Computed values

With r2SCAN, we obtain for Ba3RhAu2 (space group Pnma, #62) a nearest-neighbour bond length d(Rh–Au) of 2.77 Å and a nearest-neighbour bond length d(Ba–Rh) of 3.08 Å.
Calculations on NiPd4Au2 (space group Cmmm, #65) with r2SCAN yield a nearest-neighbour bond length d(Ni–Pd) of 2.57 Å, a shortest Au–Au bond length of 2.77 Å and a shortest Pd–Pd bond length of 2.77 Å.
Calculations on AcNbO4 (space group I41/a, #88) with r2SCAN yield a nearest-neighbour bond length d(Nb–O) of 1.86 Å and a nearest-neighbour bond length d(Ac–O) of 2.60 Å.
Calculations on Zr2GeSb (space group R-3m, #166) with r2SCAN yield a nearest-neighbour bond length d(Zr–Ge) of 2.72 Å and a nearest-neighbour bond length d(Zr–Sb) of 2.95 Å.
With r2SCAN, we obtain for TiPdCuAu (space group I-4m2, #119) a nearest-neighbour bond length d(Cu–Au) of 2.68 Å and a nearest-neighbour bond length d(Ti–Pd) of 2.68 Å.
Calculations on Y4AuZn2Al (space group R-3m, #166) with r2SCAN yield a nearest-neighbour bond length d(Y–Au) of 3.05 Å, a nearest-neighbour bond length d(Y–Zn) of 3.05 Å and a nearest-neighbour bond length d(Y–Al) of 3.12 Å.
With r2SCAN+rVV10, we obtain for C3H5ClCu2N4S (space group C2/c) a nearest-neighbour bond length d(C–H) of 1.09 Å, a shortest N–N bond length of 1.31 Å, a nearest-neighbour bond length d(C–N) of 1.34 Å, a nearest-neighbour bond length d(C–S) of 1.74 Å, a nearest-neighbour bond length d(Cu–N) of 1.96 Å and a nearest-neighbour bond length d(Cu–Cl) of 2.33 Å.
Calculations on Ba2Sr3Al6 (space group P-6m2, #187) with r2SCAN yield a shortest Al–Al bond length of 2.71 Å, a nearest-neighbour bond length d(Sr–Al) of 3.42 Å and a nearest-neighbour bond length d(Ba–Al) of 3.66 Å.
With r2SCAN+rVV10, we obtain for Y2AlSb (space group Amm2, #38) a nearest-neighbour bond length d(Al–Sb) of 2.82 Å and a nearest-neighbour bond length d(Y–Al) of 2.98 Å.
With r2SCAN+rVV10, we obtain for Tl3YPu2Te6 (space group C2/m, #12) a nearest-neighbour bond length d(Y–Te) of 3.09 Å, a nearest-neighbour bond length d(Pu–Te) of 3.14 Å and a nearest-neighbour bond length d(Tl–Te) of 3.43 Å.
Calculations on K2GaB5O10·4H2O (space group C2221) with r2SCAN yield a nearest-neighbour bond length d(H–O) of 0.96 Å, a nearest-neighbour bond length d(B–O) of 1.34 Å, a nearest-neighbour bond length d(Ga–O) of 1.82 Å and a nearest-neighbour bond length d(K–O) of 2.72 Å.
With r2SCAN, we obtain for LaCuPH (space group P4/nmm, #129) a nearest-neighbour bond length d(Cu–P) of 2.41 Å and a nearest-neighbour bond length d(La–H) of 2.48 Å.
Calculations on Na2UO2Cl4 (space group C2/m, #12) with r2SCAN+rVV10 yield a nearest-neighbour bond length d(U–O) of 1.78 Å, a nearest-neighbour bond length d(Na–O) of 2.29 Å and a nearest-neighbour bond length d(U–Cl) of 2.66 Å.
With r2SCAN+U, we obtain for BaVF5 (space group P212121) a nearest-neighbour bond length d(V–F) of 1.89 Å and a nearest-neighbour bond length d(Ba–F) of 2.66 Å.
With r2SCAN, we obtain for SbP5 (space group P21/m, #11) a shortest P–P bond length of 2.19 Å and a nearest-neighbour bond length d(Sb–P) of 2.64 Å.
With r2SCAN, we obtain for Ca2Ni6BP (space group R-3m, #166) a nearest-neighbour bond length d(Ni–B) of 1.96 Å, a nearest-neighbour bond length d(Ni–P) of 2.25 Å and a nearest-neighbour bond length d(Ca–Ni) of 2.91 Å.
Calculations on CsSr2PaS5 (space group Immm, #71) with r2SCAN+rVV10 yield a nearest-neighbour bond length d(Pa–S) of 2.58 Å, a nearest-neighbour bond length d(Sr–S) of 2.92 Å and a nearest-neighbour bond length d(Cs–S) of 3.77 Å.
With r2SCAN+U, we obtain for Ce(OH)2F (space group P21/m) a nearest-neighbour bond length d(O–H) of 0.96 Å and a nearest-neighbour bond length d(Ce–F) of 2.48 Å.
With r2SCAN+rVV10, we obtain for Ni(ClO4)2 (space group R-3, #148) a nearest-neighbour bond length d(Cl–O) of 1.41 Å and a nearest-neighbour bond length d(Ni–O) of 2.04 Å.
Calculations on Gd6PoO12 (space group R-3, #148) with r2SCAN yield a nearest-neighbour bond length d(Po–O) of 2.06 Å and a nearest-neighbour bond length d(Gd–O) of 2.24 Å.
Calculations on YRuGe2 (space group Immm, #71) with r2SCAN yield a nearest-neighbour bond length d(Ru–Ge) of 2.43 Å, a nearest-neighbour bond length d(Y–Ge) of 2.93 Å and a nearest-neighbour bond length d(Y–Ru) of 3.11 Å.
Calculations on BaSr2UO6 (space group Pc, #7) with r2SCAN yield a nearest-neighbour bond length d(U–O) of 2.07 Å, a nearest-neighbour bond length d(Sr–O) of 2.46 Å and a nearest-neighbour bond length d(Ba–O) of 2.62 Å.
Calculations on NiRhPt (space group Cm) with r2SCAN yield a nearest-neighbour bond length d(Ni–Pt) of 2.63 Å, a nearest-neighbour bond length d(Ni–Rh) of 2.64 Å and a nearest-neighbour bond length d(Rh–Pt) of 2.65 Å.
Calculations on LiGaUCl6 (space group P-31c, #163) with r2SCAN+U yield a nearest-neighbour bond length d(Li–Cl) of 2.60 Å, a nearest-neighbour bond length d(U–Cl) of 2.64 Å and a nearest-neighbour bond length d(Ga–Cl) of 3.01 Å.
With r2SCAN+rVV10, we obtain for Rb2MgBr3Cl (space group Immm, #71) a nearest-neighbour bond length d(Mg–Cl) of 2.49 Å, a nearest-neighbour bond length d(Mg–Br) of 2.63 Å and a nearest-neighbour bond length d(Rb–Br) of 3.39 Å.
With r2SCAN, we obtain for VPd5Au4 (space group P4/mmm, #123) a nearest-neighbour bond length d(V–Pd) of 2.67 Å, a shortest Au–Au bond length of 2.82 Å and a shortest Pd–Pd bond length of 2.82 Å.
With r2SCAN+U, we obtain for SrCeO2Br (space group Cmc21) a nearest-neighbour bond length d(Ce–O) of 2.25 Å, a nearest-neighbour bond length d(Sr–O) of 2.42 Å and a nearest-neighbour bond length d(Sr–Br) of 3.49 Å.
Calculations on CaMgNp2O8 (space group Cmmm, #65) with r2SCAN+U yield a nearest-neighbour bond length d(Np–O) of 1.92 Å, a nearest-neighbour bond length d(Mg–O) of 2.14 Å and a nearest-neighbour bond length d(Ca–O) of 2.25 Å.
Calculations on Mg6Rh5Zn (space group Immm, #71) with r2SCAN yield a nearest-neighbour bond length d(Mg–Rh) of 2.63 Å and a nearest-neighbour bond length d(Mg–Zn) of 2.76 Å.
Calculations on TiVPd4 (space group Pmmm) with r2SCAN yield a nearest-neighbour bond length d(V–Pd) of 2.70 Å and a nearest-neighbour bond length d(Ti–Pd) of 2.71 Å.
With r2SCAN, we obtain for Ta2Nb5W5 (space group C2/m, #12) a shortest W–W bond length of 2.74 Å, a nearest-neighbour bond length d(Nb–W) of 2.76 Å, a nearest-neighbour bond length d(Ta–W) of 2.77 Å and a nearest-neighbour bond length d(Ta–Nb) of 2.81 Å.
With r2SCAN+rVV10, we obtain for HoInTe2 (space group R-3m, #166) a nearest-neighbour bond length d(Ho–Te) of 3.07 Å and a nearest-neighbour bond length d(In–Te) of 3.37 Å.